| compound | symmetry | case | theory | result |
|---|---|---|---|---|
| HfO8Ti2Zr | Pm | +1% uniaxial strain along [001] | MACE-MPA-0+D3(BJ) (machine-learned potential) | E_strain 0.251 meV per atom; longitudinal stress in uniaxial tension (+) or compression (−) 0.425 GPa |
| 51R-silicon carbide | - | +4.5% biaxial strain in the (0001) plane, other dimensions held | Tersoff (force field) | E_strain 70.93 meV per atom; mean biaxial stress (tension positive) 22.67 GPa |
| lutetium tantalate | P2/c | -1.5% biaxial strain in the (001) plane | PET-OMAD-S (machine-learned potential) | E_strain 3.085 meV per atom; mean biaxial stress (tension positive) -2.832 GPa |
| ordered Ba0.5Sr0.5O | R-3m | +1.5% shear strain between [0001] and [11-20] | DFT (LDA) | E_strain 0.752 meV per atom; shear stress τ 0.875 GPa |
| Ga4PBi2Sb | I-42m | +3% uniaxial strain along [001] | DFT-PBEsol | E_strain 4.032 meV per atom; longitudinal stress in uniaxial tension (+) or compression (−) 1.655 GPa |
| ordered W3Ga0.5Al0.5 | Pm-3 | -1.2% uniaxial strain along [110] | PET-MAD-S 1.6 (machine-learned potential) | E_strain 1.987 meV per atom; longitudinal stress in uniaxial tension (+) or compression (−) -3.509 GPa |
| InN3ScY | P3m1 | -2.4% biaxial strain in the (11-20) plane, other dimensions held | DFT-PBEsol | E_strain 22.76 meV per atom; mean biaxial stress (tension positive) -12.17 GPa |
| B2LuOs3 | P6/mmm | +1.6% biaxial strain in the (10-10) plane | PET-MAD-S 1.6 (machine-learned potential) | E_strain 6.617 meV per atom; mean biaxial stress (tension positive) 5.073 GPa |